Al5GaP3As3 [P3m1] by DFT (PBEsol) => lowest optical phonon frequency at Γ (imaginary shown as negative) 44.57 cm⁻¹, κl,avg (300 K) 33.31 W/m·K, κ_lat ⊥ c at 300 K 39.78 W/m·K, lattice thermal conductivity (κxx + κyy + κzz)/3 at 300 K with one isotope per element 33.52 W/m·K
AgBi3S6 [P-1] by MACE-MPA-0 (machine-learned potential) => lowest optical phonon frequency at Γ (imaginary shown as negative) 28.34 cm⁻¹
NaScCdCl6 [P3] by SevenNet-l3i5 (machine-learned potential) => lowest optical phonon frequency at Γ (imaginary shown as negative) 37.18 cm⁻¹
La6As2SbBi3 [C2/m], pressurized to 1.5 GPa by DFT (PBEsol) => lowest optical phonon frequency at Γ (imaginary shown as negative) 44.38 cm⁻¹
GaZnMg [P63/mmc] by r2SCAN meta-GGA => lowest optical phonon frequency at Γ (imaginary shown as negative) -44.81 cm⁻¹
ilmenite sodium niobate by r2SCAN meta-GGA => lowest optical phonon frequency at Γ (imaginary shown as negative) 165.3 cm⁻¹, relative permittivity εr (electronic contribution, averaged over directions) 3.746, zero-frequency electronic refractive index (directional average) 1.935, optical birefringence (extraordinary minus ordinary) -0.385
GaIn4N5 [R-3m] by DFT (PBEsol) => lowest optical phonon frequency at Γ (imaginary shown as negative) 73.01 cm⁻¹
InNbO4 [P2/c], +4.5% shear strain between [100] and [010] by r2SCAN meta-GGA => lowest optical phonon frequency at Γ (imaginary shown as negative) 115.0 cm⁻¹